scalar-relativistic MP2 gives an isolated pair of neutral Tc and Te atoms (lowest electronic state found, classical scattering by the repulsive part of the potential, by centre-of-mass energy) (remark: not checked against measurements; less sure, as one determinant describes the pair poorly) an elastic momentum-transfer cross section Q$_{m}$ at 100 eV of 5.42 Å², an elastic momentum-transfer cross section Q$_{m}$ at 300 eV of 3.48 Å², an elastic momentum-transfer cross section Q$_{m}$ at 1000 eV of 1.93 Å² and an elastic momentum-transfer cross section Q$_{m}$ at 3000 eV of 1.05 Å².